When InGaSb2 (space group P3m1) is calculated with DFT (LDA) (remark: doubtful), the arithmetic mean of the Voigt and Reuss shear moduli is 24.18 GPa, the modulus of elasticity (Hill average) is 62.43 GPa, the elastic constant C<sub>11</sub> is 82.45 GPa, the elastic constant C<sub>12</sub> is 37.81 GPa, the elastic constant C<sub>13</sub> is 26.09 GPa and the elastic constant C<sub>33</sub> is 104.0 GPa. When Na<sub>2</sub>MnSnTe<sub>4</sub> (space group Cm, no. 8) is calculated with MACE-MPA-0 (machine-learned potential), the arithmetic mean of the Voigt and Reuss shear moduli is 8.93 GPa and the modulus of elasticity (Hill average) is 23.99 GPa. We ran PET-OMAD-S (machine-learned potential) on InAl2Sb3 (space group Imm2) and found that its arithmetic mean of the Voigt and Reuss shear moduli is 24.29 GPa and its modulus of elasticity (Hill average) is 61.85 GPa. When CoTiNiAl (space group Pmmm, no. 47) is calculated with PET-OMat-S (machine-learned potential), the arithmetic mean of the Voigt and Reuss shear moduli is 58.44 GPa, the modulus of elasticity (Hill average) is 155.7 GPa, the Poisson's ratio (Hill) is 0.332, the polycrystalline longitudinal elastic wave velocity v<sub>l</sub> is 6.065 km s⁻¹, the shear sound speed (polycrystalline) is 3.040 km s⁻¹ and the θ<sub>D</sub>^el is 435.9 K.